Calculated properties

wurtzite gallium mononitride (P6_3mc), Ga-site Ir (IrGa), charge -1, spin 3/2, about C3v symmetry, nucleus: Ga with 4 N at 1.90 to 1.96 Å, 3.19 Å from the atom with the most spin, mean of 6 alike by DD-PBE0 on HSE06 geometries -> e²qQ/h for ⁶⁹Ga -13.0 MHz, Voronoi spin population of the atom 0.018 electrons